{"compound": "VPd2", "space_group": "Immm", "system": "(100) surface, 12.1 Å film", "method": "GGA-PBEsol", "mean distance to the nearest neighbour [Å]": 2.585, "distance between the film's outermost nuclei [Å]": 10.75, "shortest distance between two atoms [Å]": 2.336}
{"compound": "NiBiO4", "space_group": "I41md", "method": "GGA-PBEsol", "density of states within about 0.4 eV of the Fermi level [states/eV per atom]": 0.361, "spin polarisation near the Fermi level [%]": -32.35, "largest spin moment on one atom [μB]": 0.647}
{"compound": "Co3PdNi3", "space_group": "R3", "system": "neutral Pd-on-Co antisite, 28-atom cell, from the pure elements", "method": "SOGGA", "remark": "doubtful: it includes the strain energy of another functional's geometry", "formation energy [eV]": 0.0}
{"compound": "InAl2B2As5", "space_group": "R3m", "method": "PET-OMAD-S+D3(BJ) (machine-learned potential)", "lowest optical phonon at the zone centre (negative if imaginary) [cm⁻¹]": 35.32}